According to PET-MAD-S 1.6 (machine-learned potential), CdY3N (cadmium yttrium nitride) in Pm-3m, No. 221 has a bulk modulus K of 92 GPa.
According to DFT (PBEsol), La6As2SbBi2P in C2/m has a bulk modulus K of 62 GPa.
At the PET-MAD-S 1.6+D3(BJ) (machine-learned potential) level, Al7P2Sb5 in R3m, No. 160 shows a bulk modulus K of 59 GPa.
At the DFT (PBEsol) level, Ti2Se3 (titanium selenide) in R-3c, No. 167 shows a bulk modulus K of 89 GPa.
According to DFT (PBEsol), Ba4ZrSnO8 in Cmmm has a bulk modulus K of 115 GPa.
At the MACE-MPA-0 (machine-learned potential) level, the Ti-Ir compound Ti3Ir in Fm-3m, No. 225 shows a bulk modulus K of 185 GPa.
According to r2SCAN meta-GGA, TaWNb4 in Cmmm has a bulk modulus K of 197 GPa.
At the DFT (PBEsol) level, AlRuAs (aluminum ruthenium arsenide) in P4/nmm, No. 129 shows a bulk modulus K of 148 GPa.